Crystal	System	Method	Remark	Result
otherwise H-covered Si(111)	reaction Si3H8(g) → Si2H5* + SiH3* (dissociative adsorption) at two neighbouring top atoms (bare Si and bare Si), 1.15 nm² cell	HSE06-D3(BJ)//r²SCAN+rVV10	r2SCAN+rVV10 missed its lab check on barriers; a lower path may exist	activation barrier (from the adsorbed state) 0.56 eV; transition-state energy (relative to the separated reactants) -0.07 eV; reverse barrier 3.07 eV; overall barrier (largest rise from any state to a later one) 0.56 eV
hydroxylated (0001) surface of α-quartz SiO$_{2}$ with 9.7 geminal Si-OH groups per nm²	etch step (*O)2SiF2 + HCl(g) + NH3(g) → (*O)SiClF2 + *OH + NH3(g) (HCl breaking the Si-O back bond, with NH3 as the proton's relay), 1.44 nm² cell	HSE06-D3(BJ)//r²SCAN+rVV10	r2SCAN+rVV10 missed its lab check on barriers; a higher saddle may lie on the way; a proton is already shared or passed in the adsorbed state; the saddle covers only a later part of the step	activation barrier (from the adsorbed state) 1.89 eV
pristine α-Al$_{2}$O$_{3}$(1$\bar{1}$02)	etch step CF3I(g) → CF3 (on 1 Al and 1 O) + I (on 2 Al) (CF3I breaking its C-I bond), 1.22 nm² cell	HSE06-D3(BJ)//r²SCAN+rVV10	not checked against measurements	activation barrier (from the adsorbed state) 2.04 eV; transition-state energy (relative to the separated reactants) 1.25 eV; reverse barrier 3.34 eV; overall barrier (largest rise from any state to a later one) 2.04 eV
Ge(100)(2×1) with two H atoms per dimer (one on each Ge)	etch step (*Ge)2(*GeH)GeH + HF(g) + H2O(g) → (*Ge)2GeHF + *GeH2 + H2O(g) (HF breaking the Ge-Ge dimer bond, with H2O as the proton's relay), 1.28 nm² cell	r²SCAN+rVV10	this method missed its lab check on barriers	activation barrier (from the adsorbed state) 1.55 eV
otherwise clean Si(001) 2×1	reaction Br* + H* → HBr(g) (recombinative desorption) at facing atoms of two dimer rows (Si-Br and Ge-H), 2.36 nm² cell	HSE06-D3(BJ)//r²SCAN+rVV10	r2SCAN+rVV10 missed its lab check on barriers; a state with two lone dangling bonds may have a lower, spin-polarized form; no saddle was found	activation barrier 2.33 eV
clean InAs(001) beta2(2x4)	reaction H2O(g) → OH* + H* (dissociative adsorption) at the two atoms of one dimer (bare As and bare As), the dimer is a top one, 2.96 nm² cell	HSE06-D3(BJ)//r²SCAN+rVV10	r2SCAN+rVV10 missed its lab check on barriers; a higher saddle may lie on the way; the adsorbed state is at another site	activation barrier (from the adsorbed state) 2.85 eV
clean (2×2)-reconstructed InN(000$\bar{1}$) with indium adatoms	reaction H2(g) → H* + H* (dissociative adsorption; H goes to the N rest atom and H to the In adatom) at an adatom and the nearest rest atom (bare In and bare N), 1.30 nm² cell	HSE06-D3(BJ)//r²SCAN+rVV10	r2SCAN+rVV10 missed its lab check on barriers	activation barrier (from the adsorbed state) 0.25 eV; transition-state energy (relative to the separated reactants) 0.11 eV; reverse barrier 3.09 eV
clean GaAs(001) with the c(4×4)β reconstruction	reaction Sb(CH3)3(g) → Sb(CH3)2* + CH3* (dissociative adsorption) at the two atoms of one dimer (bare As and bare As), the dimer is the middle one of its block, 1.28 nm² cell	rev-vdW-DF2//r²SCAN+rVV10	r2SCAN+rVV10 missed its lab check on barriers; one fragment hasn't reached its own site	activation barrier (from the adsorbed state) 2.14 eV; transition-state energy (relative to the separated reactants) 1.71 eV; overall barrier (largest rise from any state to a later one) 2.14 eV
GeSe$_{2}$ glass	reaction Se-Se + HCl → Se-Cl + H-Se of one molecule with one Se-Se bond, at one 2.34 Å bond picked for a low transition state and for a low product, with the attacked Se bonded to 1 Se and 1 Ge, and the leaving Se to 1 Se and 1 Ge at an angle of 101° to the bond	rev-vdW-DF2 on r²SCAN+rVV10 geometries	barely checked against measurements; a learned potential made the glass; other bonds change too; probably about 0.2 eV too low, to judge by coupled cluster on molecules; the highest of 2 saddles; the attacked bond doesn't fully break	activation barrier (from the molecule's lowest state beside the bond) 1.29 eV
In$_{2}$O$_{3}$ glass	reaction In-O + H2S → In-SH + H-O of one molecule with one In-O bond, at one 2.1 Å bond picked as typical, with the attacked In bonded to 5 O, and the leaving O to 4 In at angles of 99°, 106° and 126° to the bond	rev-vdW-DF2 on r²SCAN+rVV10 geometries	barely checked against measurements; a learned potential made the glass; other bonds change too; probably about 0.2 eV too low, to judge by coupled cluster on molecules; the search is unsure in glasses with a metal	activation barrier (from the molecule's lowest state beside the bond) 0.17 eV
alpha-AlF$_{3}$(11$\bar{2}$0)	ligand transfer F* + AlCl(CH3)2 → CH3* + AlFCl(CH3), which hands CH3 to a top Al atom (originally bonded to 5 F), 1.39 nm² cell	RPBE//r²SCAN+rVV10	r2SCAN+rVV10 missed its lab check on barriers; a higher saddle may lie on the way; a lower path may exist	activation barrier (from the adsorbed state) 0.54 eV; transition-state energy (relative to the separated reactants) -0.40 eV; reverse barrier (from the adsorbed products) 0.62 eV
Ta$_{3}$N$_{5}$ glass	reaction Ta-N + NH3 → Ta-NH2 + H-N of one molecule with one Ta-N bond, at one 2.06 Å bond picked as typical, with the attacked Ta bonded to 5 N, and the leaving N to 4 Ta at angles of 100°, 112° and 134° to the bond	r²SCAN+rVV10	barely checked against measurements; a learned potential made the glass; other bonds change too; probably about 0.2 eV too low, to judge by coupled cluster on molecules; the search is unsure in glasses with a metal; includes the molecule's move from another atom, where it may react more easily; the attacked bond doesn't fully break	activation barrier (from the molecule's lowest state beside the bond) 1.58 eV